Simulation summary

DD-PBE0 on HSE06 geometries predicts that a substitutional Re impurity at the Si site in 4H-SiC (4H polytype, charge 0, spin 1/2, on the hexagonal site of Si, about Cs symmetry, nucleus: C with 3 Si at 1.88 Å and 1 Re at 2.00 Å, 2.0 Å from the atom with the most spin, mean of 3 alike) (remark: a mean over unlike nuclei or directions) has a ¹³C Fermi contact term a of -12.5 MHz, a b(¹³C) (where A∥ = a + 2b) of 1.64 MHz and a spin density integrated over the atom's Voronoi cell of 0.022 electrons. PBEsol on HSE06 geometries predicts that O at a substitutional site paired with Mg at a substitutional site in diamond (C) (charge +1, spin 3/2, about Cs symmetry, nucleus: C with 4 C at 1.52 to 1.55 Å, 5.38 Å from the atom with the most spin, mean of 2 alike) (remark: the ground state is unsure) has a ¹³C Fermi contact term a of 8.09 MHz, a b(¹³C) (where A∥ = a + 2b) of 1.69 MHz and a spin density integrated over the atom's Voronoi cell of 0.037 electrons.